BiPtO<sub>3</sub> (P2<sub>1</sub>/m) | r²SCAN shifted to the HSE06 gap | refractive index along the b axis at 589 nm: 3.18 | refractive index at 22° from [001] at a wavelength of 589 nm: 3.21 | index of refraction at 40° to the a-axis for a wavelength of 589 nm: 3.25
Ca<sub>2</sub>Rh<sub>3</sub>In (R-3m) | DFT (r2SCAN) | bulk resistivity times mean free path along the axis where the product is largest: 16.9 ×10⁻¹⁶ Ω m²
Nb<sub>2</sub>SiTe<sub>4</sub> (P-1) | r²SCAN+rVV10 | single-crystal elastic constant C11: 151 GPa | single-crystal elastic constant C12: 11.2 GPa | single-crystal elastic constant C13: 36.4 GPa | single-crystal elastic constant C22: 37.2 GPa | single-crystal elastic constant C23: 19.8 GPa | single-crystal elastic constant C33: 134 GPa
Mg<sub>3</sub>Pt<sub>2</sub>Cu (Cmmm) | DFT (r2SCAN) | D(E<sub>F</sub>) with spin-orbit interaction: 0.31 per eV per atom | E<sub>coh</sub> with spin-orbit coupling: 3.82 eV per atom